First-principles data

SiI4 on α-quartz SiO2(0001) with 9.7 geminal silanols per nm², undissociated, 0.70 molecules/nm² by HSE06-D3//r²SCAN+rVV10 (remark: the same calculation in r2SCAN+rVV10 missed its lab check) -> adsorption energy, defined as E(adsorbate/surface) − E(surface) − E(free adsorbate) -0.71 eV
CF4/a-Al2O3 (7.2 F nm⁻²), undissociated, 0.90 molecules/nm² by rev-vdW-DF2//r²SCAN+rVV10 (remark: not checked against measurements; one small patch, and a learned potential made the glass; the surface is metastable, as it has a lower form) -> adsorption energy, defined as E(adsorbate/surface) − E(surface) − E(free adsorbate) -0.27 eV
CH3CH2CH3 bound to the silicon-terminated (10-11) face of hexagonal-phase MoSi2 by optB88-vdW//rev-vdW-DF2 (remark: the same calculation in rev-vdW-DF2 missed its lab check) -> energy of adsorption (negative = exothermic) -0.41 eV, energy of formation from CH4(g) and H2(g) 0.93 eV
cyclo[CH2CH2CH2CH2CHCH]* on Mo(111) by RPBE//rev-vdW-DF2 (remark: the same calculation in rev-vdW-DF2 missed its lab check) -> energy of adsorption (negative = exothermic) -0.10 eV, energy of formation from CH4(g) and H2(g) 5.93 eV